Al5Ir3 (C2/c, No. 15) / r2SCAN / net magnetization: 0.00 μB per atom
thorium triselenide (ThSe3) (P2_1/m, No. 11) / r2SCAN+rVV10 / net magnetization: 0.00 μB per atom
PrY7Ta24N48 (Cm) / r2SCANh (remark: 4f moments left out) / net magnetization: 0.00 μB per atom
W2NaRb3O8 (P-3m1, No. 164) / r2SCAN / net magnetization: 0.00 μB per atom